Computed values

We ran scalar-relativistic LDA on a single gas-phase pair of neutral H and Ne atoms (lowest electronic state found, relative to the separated-atom limit) (remark: not checked against measurements) and found that its interaction energy at a separation of 0.6 Å is 13.62 eV, its interaction energy at a separation of 0.7 Å is 8.267 eV, its interaction energy at a separation of 0.8 Å is 5.543 eV, its interaction energy at a separation of 0.9 Å is 3.965 eV, its interaction energy at a separation of 1 Å is 2.905 eV and its interaction energy at a separation of 1.1 Å is 2.127 eV.
When a single gas-phase pair of neutral Ga and Mo atoms (lowest electronic state found, relative to the separated-atom limit) is calculated with scalar-relativistic ωB97M-V (remark: not checked against measurements), the interaction energy at a separation of 0.7 Å is 600.5 eV, the interaction energy at a separation of 0.8 Å is 356.8 eV, the interaction energy at a separation of 0.9 Å is 223.0 eV, the interaction energy at a separation of 1 Å is 142.7 eV, the interaction energy at a separation of 1.1 Å is 92.20 eV and the interaction energy at a separation of 1.2 Å is 59.93 eV.
When a single gas-phase pair of neutral Ir and Pt atoms (lowest electronic state found, relative to the separated-atom limit) is calculated with scalar-relativistic ωB97M-V (remark: not checked against measurements; lacks spin-orbit coupling, which matters here), the interaction energy at a separation of 1.1 Å is 194.2 eV, the interaction energy at a separation of 1.2 Å is 119.3 eV, the interaction energy at a separation of 1.3 Å is 73.48 eV, the interaction energy at a separation of 1.4 Å is 44.97 eV, the interaction energy at a separation of 1.5 Å is 26.81 eV and the interaction energy at a separation of 1.6 Å is 15.28 eV.
When a single gas-phase pair of neutral Sb and Xe atoms (lowest electronic state found, relative to the separated-atom limit) is calculated with scalar-relativistic MP2 (remark: not checked against measurements), the interaction energy at a separation of 0.8 Å is 795.1 eV, the interaction energy at a separation of 0.9 Å is 508.6 eV, the interaction energy at a separation of 1 Å is 328.2 eV, the interaction energy at a separation of 1.1 Å is 216.6 eV, the interaction energy at a separation of 1.2 Å is 147.0 eV and the interaction energy at a separation of 1.3 Å is 102.1 eV.
We ran scalar-relativistic CCSD(T) on a single gas-phase pair of neutral Sr and I atoms (lowest electronic state found, relative to the separated-atom limit) (remark: not checked against measurements) and found that its interaction energy at a separation of 0.9 Å is 393.9 eV, its interaction energy at a separation of 1 Å is 263.3 eV, its interaction energy at a separation of 1.1 Å is 181.8 eV, its interaction energy at a separation of 1.2 Å is 127.3 eV, its interaction energy at a separation of 1.3 Å is 89.96 eV and its interaction energy at a separation of 1.4 Å is 64.13 eV.
When a single gas-phase pair of neutral Cl and Cd atoms (lowest electronic state found, relative to the separated-atom limit) is calculated with scalar-relativistic r2SCAN (remark: not checked against measurements), the interaction energy at a separation of 0.25 Å is 8635.2 eV, the interaction energy at a separation of 0.3 Å is 5761.7 eV, the interaction energy at a separation of 0.35 Å is 3963.7 eV, the interaction energy at a separation of 0.4 Å is 2770.7 eV, the interaction energy at a separation of 0.5 Å is 1480.0 eV and the interaction energy at a separation of 0.6 Å is 866.8 eV.
We ran scalar-relativistic MP2 on an isolated pair of neutral P and S atoms (lowest electronic state found, relative to the separate atoms) (remark: not checked against measurements) and found that its interaction energy at a separation of 0.125 Å is 11998.1 eV, its interaction energy at a separation of 0.15 Å is 8767.6 eV, its interaction energy at a separation of 0.2 Å is 5073.7 eV, its interaction energy at a separation of 0.25 Å is 3188.6 eV, its interaction energy at a separation of 0.3 Å is 2156.8 eV and its interaction energy at a separation of 0.35 Å is 1559.3 eV.
We ran scalar-relativistic ωB97M-V on an isolated pair of neutral F and As atoms (lowest electronic state found, relative to the separate atoms) (remark: not checked against measurements) and found that its interaction energy at a separation of 0.15 Å is 9934.1 eV, its interaction energy at a separation of 0.2 Å is 5702.3 eV, its interaction energy at a separation of 0.25 Å is 3656.7 eV, its interaction energy at a separation of 0.3 Å is 2420.1 eV, its interaction energy at a separation of 0.35 Å is 1637.2 eV and its interaction energy at a separation of 0.4 Å is 1140.9 eV.
We ran scalar-relativistic MP2 on a single gas-phase pair of neutral Lu and Bi atoms (lowest electronic state found, relative to the separated-atom limit) (remark: not checked against measurements) and found that its interaction energy at a separation of 1.1 Å is 218.4 eV.
We ran scalar-relativistic MP2 on a single gas-phase pair of neutral N and Ga atoms (lowest electronic state found, relative to the separated-atom limit) (remark: not checked against measurements) and found that its interaction energy at a separation of 1.5 Å is 0.074 eV and its interaction energy at a separation of 1.6 Å is -0.963 eV.
We ran scalar-relativistic LDA on a single gas-phase pair of neutral Rb and Te atoms (lowest electronic state found, relative to the separated-atom limit) (remark: not checked against measurements) and found that its interaction energy at a separation of 1.3 Å is 77.14 eV, its interaction energy at a separation of 1.4 Å is 53.06 eV, its interaction energy at a separation of 1.5 Å is 36.45 eV, its interaction energy at a separation of 1.6 Å is 25.04 eV, its interaction energy at a separation of 1.8 Å is 11.70 eV and its interaction energy at a separation of 2 Å is 4.832 eV.
When the isolated neutral P–P diatomic system (lowest electronic state found, relative to the separated-atom limit) is calculated with scalar-relativistic PBE0 (remark: not checked against measurements), the interaction energy at a separation of 0.9 Å is 91.64 eV, the interaction energy at a separation of 1 Å is 61.47 eV, the interaction energy at a separation of 1.1 Å is 39.67 eV, the interaction energy at a separation of 1.2 Å is 23.74 eV, the interaction energy at a separation of 1.3 Å is 12.58 eV and the interaction energy at a separation of 1.4 Å is 5.144 eV.